First-principles data

With r2SCAN+rVV10, we obtain for a free-standing (010) slab of monoclinic (P21/c) ZrO$_{2}$ with 6 cation layers (27 Å² surface cell, 1 × (one O swapped for 2 Cl) on each of the top and bottom faces) (remark: not checked against measurements) a mean interplanar spacing of cation planes 1 and 2 over both film surfaces, indexed from each surface inwards of 2.632 Å, a mean interplanar spacing of cation planes 2 and 3 over both film surfaces, indexed from each surface inwards of 2.615 Å and a mean interplanar spacing of cation planes 3 and 4 over both film surfaces, indexed from each surface inwards of 2.622 Å.